Simulation summary

| Formula | Space group | Case | experiment | Functional | Remark | Surface energy σ [J/m2] |
|---|---|---|---|---|---|---|
| ferroelectric LiTaO₃(11-20) surface | R3c | 5.2 Å film | - | PET-OMAD-S (machine-learned potential) | - | 1.14 |
| ScAlO₃(001) surface | C2/m | 12.8 Å film | - | RPBE | doubtful: it includes the strain energy of another functional's geometry | 0.89 |
| TiTa2W3 | P2/m | (100) surface, 8.4 Å film | - | PBEsol | doubtful: it includes the strain energy of another functional's geometry | 3.37 |
| ZnTe | F-43m | (110) surface, 8.7 Å film | surface energy 0.56 J/m² ((110) face, fracture energy, fracture experiments) | PBE+D3(BJ) | doubtful: it includes the strain energy of another functional's geometry | 0.45 |
| Heusler FeCo₂Ge(110) surface | Fm-3m | 8.0 Å film | - | PET-OMat-S (machine-learned potential) | - | 1.57 |
| Mo2As2O | R-3m | (0001) surface, 18.9 Å film | - | r²SCAN | doubtful: it includes the strain energy of another functional's geometry | 0.55 |
| InAlS3 | P63/mmc | (10-10) surface, 13.5 Å film | - | PET-OMAD-S (machine-learned potential) | - | 0.40 |
| BaSn₅(11-20) surface | P6/mmm | 8.0 Å film | - | PBEsol | - | 0.56 |
| Ag₄Al(10-11) surface | R-3m | 7.5 Å film | - | MACE-MPA-0 (machine-learned potential) | - | 0.80 |
| Cd3ZnTe4 | Cm | (010) surface, 6.8 Å film | - | r²SCAN | doubtful: it includes the strain energy of another functional's geometry | 0.25 |
| CoNiSi4 | P4/nmm | (100) surface, 5.7 Å film | - | PET-OMat-S (machine-learned potential) | - | 1.51 |
| CdNiO2 | P3m1 | (11-20) surface, 9.8 Å film | - | PBE | doubtful: it includes the strain energy of another functional's geometry | 0.52 |
| TaNbO₅(010) surface | P2₁/m | 3.8 Å film | - | PBEsol | - | 0.60 |
| RuO₂(100) surface | P4₂/mnm | 6.7 Å film | - | MACE-MPA-0 (machine-learned potential) | - | 1.33 |
| TiNbRu₄Al₂(11-20) surface | R-3m | 6.4 Å film | - | r²SCAN | doubtful: it includes the strain energy of another functional's geometry | 2.68 |
| TiTaSi4 | Amm2 | (010) surface, 7.1 Å film | - | PET-OMat-S (machine-learned potential) | - | 1.84 |
| SnSiO₄(110) surface | C222₁ | 5.1 Å film | - | PW91 | doubtful: it includes the strain energy of another functional's geometry | 0.37 |
| tetragonal SnF₂(001) surface | - | 8.2 Å film | - | PET-MAD-S 1.6 (machine-learned potential) | - | 0.09 |
| InBPSb | P3m1 | (11-20) surface, 5.9 Å film | - | PET-MAD-S 1.6+D3(BJ) (machine-learned potential) | - | 0.79 |
| Sr₂CN₂Cl₂(100) surface | C2/m | 4.8 Å film | - | revPBE | - | 0.51 |
| NbTe4 | P4/mcc | (110) surface, 18.4 Å film | - | PBE | doubtful: it includes the strain energy of another functional's geometry | 0.24 |
| ZrWN₂(11-20) surface | P-6m2 | 7.3 Å film | - | PET-OMAD-S (machine-learned potential) | - | 1.04 |
| CaAl₂PbSi(11-20) surface | P3m1 | 4.3 Å film | - | PET-OMAD-S (machine-learned potential) | - | 0.68 |
| Tl₂CdGeTe₄(100) surface | I-42m | 4.2 Å film | - | r²SCAN | - | 0.23 |
| TiZrO₄(100) surface | P-42₁m | 4.8 Å film | - | PET-OMat-S (machine-learned potential) | - | 0.74 |
| zincblende AlP(110) surface | F-43m | 9.7 Å film | - | PW91 | doubtful: it includes the strain energy of another functional's geometry | 0.95 |
| Al₄As₃Sb(11-20) surface | R3m | 4.1 Å film | - | PBE | - | 0.50 |
| TiNiSi₂(100) surface | Pmn2₁ | 9.5 Å film | - | PBE | - | 1.33 |
| NaCrSSe(11-20) surface | R3m | 5.5 Å film | - | PBE | - | 0.70 |
| Al₂CS(11-20) surface | R3m | 10.2 Å film | - | PBEsol | - | 1.16 |
| Ruddlesden-Popper Ba₂SnO₄(001) surface | - | 13.3 Å film | - | PBE | - | 0.59 |
| rocksalt HfN(001) surface | - | 6.8 Å film | - | r²SCAN | - | 1.61 |